At the ωB97M-V//ωB97X-D3(BJ) level, the gas-phase dissociation V(NHMe)4 → V(NHMe)3 + NHMe (remark: not checked against measurements) shows a BDE(0 K) of 3.04 eV.

At the ωB97M-V//ωB97X-D3(BJ) level, the gas-phase dissociation SeH(NHtBu) → Se(NHtBu) + H (remark: not checked against measurements) shows a BDE(0 K) of 2.71 eV.